DFT results

When the B1 ThSb(111) surface (outermost layer half a layer of Sb, subsurface Th) is calculated with r²SCAN+rVV10, the Sb surface-atom displacement along the outward normal, referenced to the slab center is -0.07 Å.
We ran DFT (r2SCAN) on the intermetallic Zr₅AlPb₂(101) surface [I4/mcm] (outermost layer Zr, subsurface Pb) and found that its Zr surface-atom displacement along the outward normal, referenced to the slab center is -0.34 Å.
When the (110) surface of Mg6Sn2Ge [Immm] (ending in 3 Mg over Sn2Ge) is calculated with DFT (r2SCAN), the Mg surface-atom displacement along the outward normal, referenced to the slab center is -0.24 Å.
We ran r²SCAN+rVV10 on the (101̄4) face of rubidium holmium selenide (RbHoSe₂) [R3̄m] (outermost layer Se, subsurface RbHo) and found that its Se surface-atom displacement along the outward normal, referenced to the slab center is 0.02 Å.
We ran DFT (r2SCAN) on the CaCO₃(1̄11) surface [P1̄] (outermost layer 2 O, subsurface O) and found that its O surface-atom displacement along the outward normal, referenced to the slab center is -0.07 Å.
When the intermetallic MnCo₃Al₂(101̄1) surface [P3̄m1] (outermost layer half a layer of Mn₂Al, subsurface 3 Co) is calculated with DFT (r2SCAN), the Mn surface-atom displacement along the outward normal, referenced to the slab center is 0.00 Å and the Al surface-atom displacement along the outward normal, referenced to the slab center is -0.05 Å.
We ran DFT (r2SCAN) on the Ba₂SrTeO₆(201̄) surface [C2/m] (outermost layer half a layer of Sr, subsurface BaO₂) and found that its Sr surface-atom displacement along the outward normal, referenced to the slab center is -0.15 Å.
We ran r²SCAN+U on the (101) face of magnesium nickel oxide (Mg₂NiO₃) [Immm] (outermost layer MgO, subsurface NiO) and found that its O surface-atom displacement along the outward normal, referenced to the slab center is 0.01 Å and its Mg surface-atom displacement along the outward normal, referenced to the slab center is -0.08 Å.